Calculated properties

Task: estimate the SG4 result for tetragonal Ba2 O1 S3 Sr2 (space group I4/mmm, no. 139).
Answer: volume 27.1 Å³ per atom

Task: estimate the hybrid DFT (HSE06) result for a (001)-oriented surface of monoclinic Pb4 S3 Se1 (space group P21/m, no. 11) (11.9 Å thick film).
Answer: IP 4.78 eV

Q: What does optB86b-vdW give for Ti substituting for Co in B20 CoSi (space group P213) (1 in 16) (remark: doubtful: the moment doesn't fit the electron count, so bands are partly filled on this k-mesh)?
A: The total spin magnetic moment of the cell is 2.256 μ_B and the maximum spin magnetic moment on a single atom is 0.499 μ_B.

Task: estimate the hybrid DFT (HSE06) result for hexagonal Ag1 Au2 Ca3 In3 (space group P-62m, no. 189) (remark: doubtful: it includes the strain energy of another functional's geometry).
Answer: ΔE_f -0.59 eV per atom

Q: What does DFT-PBEsol give for a (010)-oriented surface of orthorhombic Au5 Sn1 Y6 (space group Cmmm, no. 65) (15.2 Å thick film)?
A: The electron work function is 3.42 eV.

Q: What does DFT (r2SCAN) give for Ag2CdSiS2Se2 (space group C2)?
A: The computed largest spacing between adjacent energy levels near the Fermi level is 1.100 eV and the computed HOMO-LUMO gap is 1.100 eV.

Task: estimate the hybrid DFT (HSE06) result for a neutral missing nitrogen atom (V_N) (site 2 of 3) in hexagonal Hf5 Mo1 N6 (space group P-6m2, no. 187) (supercell size: 48 atoms, reference: pure elements) (remark: doubtful: it includes the strain energy of another functional's geometry).
Answer: formation energy 3.52 eV

Task: estimate the DFT (r2SCAN) result for a (11-20)-oriented surface of trigonal Mg2 Pb1 S3 (space group P-3m1, no. 164) (7.6 Å thick film).
Answer: IP 5.13 eV

Task: estimate the hybrid DFT (HSE06) result for the (100) surface of Zn2AlNO2 (space group Cmc21) (9.5 Å film).
Answer: IP 6.32 eV

Task: estimate the hybrid DFT (HSE06) result for a neutral missing cobalt atom (V_Co) in monoclinic Co1 Fe1 P4 (space group P2/m, no. 10) (supercell size: 24 atoms).
Answer: DOS near E_F (about ±0.4 eV) 0.087 states/eV per atom, spin polarization near the Fermi level 19.57 %, total spin magnetic moment of the cell 2.908 μ_B and maximum spin magnetic moment on a single atom 0.958 μ_B

Q: What does hybrid DFT (HSE06) give for a (010)-oriented surface of orthorhombic As1 Ga3 N1 P1 (space group Imm2, no. 44) (5.5 Å thick film)?
A: The surface formation energy is 0.81 J/m2.

Task: estimate the BEEF-vdW result for the (001) surface of Fe3Co2 (space group I4/mmm) (7.0 Å film) (remark: doubtful: it includes the strain energy of another functional's geometry).
Answer: surface formation energy 2.60 J/m2